Computed values

Q: What does PET-OMAD-S (machine-learned potential) give for the (11-20) surface of Zr4CN3 (R-3m) (6.5 Å film)?
A: The surface formation energy is 3.01 J m⁻².

Q: What does DFT (PBE) give for Mo1 Si4 W1(100) surface (#12) (11.7-Å-thick slab)?
A: The N(E) within ~0.2 eV of E<sub>F</sub> is 0.389 states/eV per atom.